DFT results

RPA+rSE@PBEsol//r2SCAN+rVV10 gives acetylacetone (enol) adsorbed on bare monoclinic HfO2(001) (intact molecule, surface coverage 0.95 nm^-2) (remark: not checked against measurements; the surface is metastable, as it has a lower form; at best metastable, as a reacted form is lower in r2SCAN+rVV10; a bond of the surface opens) an adsorption energy (negative if bound) of -2.86 eV.

r2SCAN+rVV10 gives XeF2 on F- and NH-terminated β-Si3N4(0001) (6.0 and 6.0 per nm², respectively) (intact molecule, surface coverage 0.67 nm^-2) (remark: not checked against measurements; at best metastable, as a reacted form is lower in r2SCAN+rVV10) an adsorption energy (negative if bound) of -0.46 eV.

r2SCAN+rVV10 predicts that HCl on AlN(10-10) capped by one F per surface Al and one H per surface N (intact molecule, surface coverage 1.08 nm^-2) (remark: not checked against measurements) has an adsorption energy (negative if bound) of -0.44 eV.

rev-vdW-DF2 predicts that CH3CCH* on Ru(10-11) (remark: this method missed its lab check) has an adsorption energy E_ads (negative = bound) of -3.31 eV and a formation energy with CH4(g) and H2(g) as reference states of 1.52 eV.

RPBE//rev-vdW-DF2 gives atomic F adsorbed on Al-terminated RuAl(100) precovered with 16.7 F per nm² (1.07 nm² cell) (remark: the same calculation in rev-vdW-DF2 missed its lab check on clean surfaces; the surface itself rearranges; the search may have missed a lower arrangement of the layer) an adsorption energy E_ads (negative = bound) of -3.74 eV and a ΔΔE_ads vs. clean surface (positive = weaker binding) of 1.82 eV.

RPBE-D3//r2SCAN+rVV10 predicts that SiH3(NiPr2) on Si(100)-(2×1) bearing a NH2–H pair on every dimer in the same-side (non-alternating) arrangement along the row (intact molecule, surface coverage 0.85 nm^-2) (remark: not checked against measurements) has an adsorption energy (negative if bound) of -0.46 eV.

vdW-DF2 predicts that HfCp(NMe2)3 adsorbed on TiN(111), with a full layer of O in the places of the next N (intact molecule, surface coverage 0.68 nm^-2) (remark: not checked against measurements; an idealized termination; a bond of the surface opens) has an adsorption energy (negative if bound) of -2.23 eV.

RPBE//rev-vdW-DF2 gives SiH2F2* on Mo(321) (remark: the same calculation in rev-vdW-DF2 missed its lab check; some starts fell apart, so it may be short-lived) an adsorption energy E_ads (negative = bound) of -1.35 eV and a formation energy w.r.t. HF(g) + SiH4(g) + H2(g) of -3.57 eV.

rev-vdW-DF2 predicts that AlMe3 adsorbed on bare C54-TiSi2(001) (intact molecule, surface coverage 0.64 nm^-2) (remark: not checked against measurements; the thin slab distorts; counts from the monomer, though the vapour can be largely dimers; the surface is metastable, as it has a lower form; a bond of the surface opens) has an adsorption energy (negative if bound) of -1.71 eV.

rev-vdW-DF2 predicts that BuNH2 adsorbed on bare Co(0001) (coverage 1.19 per nm², intact) (remark: the same calculation in r2SCAN+rVV10 missed its lab check) has an adsorption energy (negative if bound) of -1.29 eV.

r2SCAN+rVV10 gives AlMe2(OiPr) adsorbed on dried amorphous SiO2, with strained, exposed Si and 1.4 free OH per nm² (intact molecule, surface coverage 0.69 nm^-2) (remark: this method missed its lab check; one small patch, and a learned potential made the glass; counts from the monomer, though the vapour can be largely dimers; the surface is metastable, as it has a lower form; at best metastable, as a reacted form is lower in r2SCAN+rVV10) an adsorption energy (negative if bound) of -2.39 eV.

rev-vdW-DF2 gives Sn(NMe2)4 adsorbed on bare CoSi2(111), ending in a Si-Co-Si trilayer (intact molecule, surface coverage 0.91 nm^-2) (remark: not checked against measurements; partly dissociated, with a bond stretched by over 18%; at best metastable, as a reacted form is lower in r2SCAN+rVV10) an adsorption energy (negative if bound) of -3.92 eV.